Formula & Symmetry & Case & Functional & Remark & Defect formation energy [eV] \\
\hline
tetragonal CuAlSiSe4 & No. 82 & neutral Cu-on-Si antisite defect, 35 atoms per supercell, pure elements as reference & DFT (r2SCAN) & doubtful: it includes the strain energy of another functional's geometry & 2.2 \\